When Hf_Ti in VTiCN (space group R3m) (substitution level 1/7) is calculated with PET-OMat-S (machine-learned potential), the substitution energy is 0.14 eV. We ran PBEsol+D3(BJ) on Bi_Te in trigonal tellurium (substitution level 1/27) (remark: doubtful: it includes the strain energy of another functional's geometry) and found that its substitution energy is -0.20 eV.